Calculated properties

Calculations on HgCu2SiTe4 (space group Pmn21) with r²SCAN yield a formation energy from the elements of -0.1 eV/atom.
With r²SCAN, we obtain for TlIn8Pb2 (space group I4/mmm) a crystal density of 8.37 g/cm3, a cohesive energy (E_coh) of 2.43 eV/atom and a N(EF) of 0.50 per eV per atom.
Calculations on SnPbS2 (space group P21/c) with r²SCAN+rVV10 yield a formation energy from the elements of -0.6 eV/atom.
Calculations on the (01-12) face of ScSbTe3 (space group R-3) with r²SCAN+D4 yield a surface energy of 0.3 J/m2.